DFT results

3-layer stack of InSe in AbbA BccB AbbA stacking, sites lettered from the bottom, anions in capitals; HSE06 on r²SCAN+rVV10 geometries (remark: not checked against measurements); layer-projected weight of the conduction band minimum (CBM) on layer 2 from the bottom: 42 %; layer-projected weight of the conduction band minimum (CBM) on layer 3 from the bottom: 29 %